Calculated properties

r²SCAN+rVV10 with HSE06 band edges gives Pmc21 AlInN2(010) [wurtzite (10-10)] on Pnma SrCO3(101) a valence band lineup (AlInN<sub>2</sub> measured from SrCO<sub>3</sub>) of 1.81 eV and a conduction band lineup (AlInN<sub>2</sub> measured from SrCO<sub>3</sub>) of -2.08 eV. r²SCAN+rVV10 predicts that Fm-3m CaO(100) on R-3c LaAlO3(01-12) has a smallest cross-interface atomic separation of 2.29 Å. r²SCAN+rVV10 predicts that the TaVO<sub>5</sub> (010) (Pnma)/SrF<sub>2</sub> (111) (Fm-3m) interface has a separation work of 0.97 J/m^2, a smallest cross-interface atomic separation of 1.97 Å and an interface dipole Δ of 1.80 eV. r2SCAN gives crystalline AlMo on amorphous ZrO2 with 4.5 O/nm² between them (remark: a learned potential made the glass) a vacuum work function of the separated metal slab of 4.616 eV and a W<sub>sep</sub> (unrelaxed) of 2.780 J/m^2. r²SCAN+rVV10 with HSE06 band edges gives a PbS (100) (Fm-3m)/Cu<sub>2</sub>CdSiSe<sub>4</sub> (010) (Pmn2<sub>1</sub>) stack a valence band lineup (PbS measured from Cu<sub>2</sub>CdSiSe<sub>4</sub>) of 1.29 eV. r²SCAN with HSE06 band edges gives Zr<sub>2</sub>Si on top of Si (100), with Y segregation (remark: this method failed its lab check) an n-type Schottky barrier height of 0.36 eV and a p-type Schottky barrier height of 0.76 eV. r²SCAN+rVV10 gives the Ti<sub>2</sub>AlN (0001) (P6<sub>3</sub>/mmc)/BaZnF<sub>4</sub> (110) (Cmc2<sub>1</sub>) interface a smallest cross-interface atomic separation of 1.97 Å and an interface dipole Δ of 2.27 eV. r²SCAN+rVV10 predicts that Re(0001) on B-ended W2B(001) (CuAl2 structure) has an ideal work of separation (W<sub>sep</sub>) of 5.31 J/m^2, a work of adhesion (capped at twice the metal surface energy) of 5.31 J/m^2, a contact angle of 49 ° and an interfacial distance of 1.48 Å. r²SCAN+rVV10 with HSE06 band edges gives an AlP (111)A (F-43m)/ZnS (0001)B (P6<sub>3</sub>mc) [4H polytype] stack a valence band lineup (AlP measured from ZnS) of 0.34 eV and a conduction band lineup (AlP measured from ZnS) of -0.84 eV. r2SCAN predicts that TiS on Si(110) has a specific interface energy γ<sub>i</sub> of 1.41 J/m^2. r²SCAN+rVV10 predicts that I-43m Li3NbO4(100) on Pnma Cs2S(001) has a separation work of 0.41 J/m^2, a smallest cross-interface atomic separation of 2.61 Å and an interface dipole Δ of 1.34 eV. r²SCAN+rVV10 with HSE06 band edges gives a vertical MgAl<sub>2</sub>S<sub>4</sub>/MoSe<sub>2</sub> heterostructure of monolayers a conduction band lineup (MgAl<sub>2</sub>S<sub>4</sub> measured from MoSe<sub>2</sub>) of 0.891 eV.